Simulation summary

With r2SCAN0, we obtain for NaLi(BF4)2 (P-4n2, #118) a formation enthalpy of -3.3 eV/atom.
With DFT-PBE, we obtain for ZrO2 (I4/mmm, #139) a density of 6.86 g/cm3, an E_compound − E_competing phases of 902 meV per atom, a cohesive energy E_c of 6.67 eV/atom and an electronic density of states at the Fermi level N(E_F) of 0.31 per eV per atom. In experiments on ZrO2 (P21/c), the cohesive energy is 7.59 eV per atom (atomization enthalpy at 298 K, from measured heats, thermochemical cycle). In experiments on ZrO2 (phase not stated), the density is 6.1 g/cm³ (ceramic, approximate value).